| Crystal | Symmetry | Theory | Volume [Å³ per atom] |
|---|---|---|---|
| Zr3WRe5 | Cmcm | DFT-r2SCAN | 18 |
| LiP3H2 | Cc | DFT-r2SCAN | 17 |